Calculated properties

* TiPd3 (I4/mmm), compare: structure: BEEF-vdW against the same structure relaxed again energy above the lower-energy structure in the trial report (BEEF-vdW) 36 meV/atom
* Sr₂Pt (No. 62), compare: structure: BEEF-vdW against the same structure relaxed again energy above the lower-energy structure in the trial report (BEEF-vdW) 15 meV/atom
* MgGaAlO₄ (No. 74), compare: structure: BEEF-vdW against the same structure relaxed again energy above the lower-energy structure in the trial report (BEEF-vdW) 35 meV/atom